DFT results

r2SCAN+D4 predicts that rhombohedral Ga4NPAs2 (R3m) (remark: doubtful: it includes the strain energy of another functional's geometry) has an E_f of -0.29 eV/atom.
MACE-MPA-0 (machine-learned potential) gives orthorhombic YGa3InN5 (Imm2) an E_f of -0.25 eV/atom.
PBE+U predicts that BaLa2FeO5 (P4/mbm) has an E_f of -3.12 eV/atom.
DFT-LDA predicts that tetragonal W2GeSi3 (I4_1md) has an E_f of -0.32 eV/atom.